First-principles data

Formula  Space group  System  Method  Remark  Formation energy E_f [eV]
AuNi5Se8  F-43m  neutral Se vacancy (next to 4 Ni), 28-atom cell, from the pure elements  AM05  doubtful: it includes the strain energy of another functional's geometry  1.55
Ti2HfN3  P4/nmm  point defect v_{N}^{0} (next to 1 Hf and 5 Ti), 48-atom cell, μi = μi(pure element)  DFT-r2SCAN  -  3.21
InTiHf2N  P4/mmm  point defect Hf_{Ti}^{0}, 30-atom cell, μi = μi(pure element)  PET-MAD-S 1.6 (machine-learned potential)  -  0.38
In6Co  P4/mmm  point defect v_{In}^{0} (site 2 of 3), In-rich case, periodic cell with 28 atoms  DFT-r2SCAN  -  0.17
Sn3GeS4Se4  -  neutral Se vacancy (site 1 of 4) in a sheet, 36-atom cell, from the pure elements  DFT-r2SCAN  -  1.17
ordered InAs0.25Sb0.75  Pm  point defect Sb_{In}^{0} (site 1 of 4), 32-atom cell, μi = μi(pure element)  r2SCAN+rVV10  doubtful  1.63
Sc2C  R-3m  point defect Sc_{i}^{0}, Sc-rich case, periodic cell with 36 atoms  DFT (LDA)  doubtful: it includes the strain energy of another functional's geometry  2.54
InCuAg4  P3m1  point defect v_{In}^{0}, 24-atom cell, μi = μi(pure element)  DFT (LDA)  doubtful: it includes the strain energy of another functional's geometry  0.24
BaCoS2O8  C2/m  neutral He interstitial, 36-atom cell, from the pure elements  r2SCAN+rVV10  doubtful: it includes the strain energy of another functional's geometry  0.10
HfTi5AlC3  R3m  neutral Ti interstitial, 40-atom cell, from the pure elements  SOGGA11  doubtful: it includes the strain energy of another functional's geometry  4.82
GaIn2BP4  Pm  point defect Ga_{In}^{0} (site 1 of 2), 32-atom cell, μi = μi(pure element)  DFT-HSE06  doubtful: it includes the strain energy of another functional's geometry  -0.60
AuCo2Hf5  I4/mcm  point defect Hf_{Co}^{0}, 32-atom cell, μi = μi(pure element)  DFT-r2SCAN  -  2.16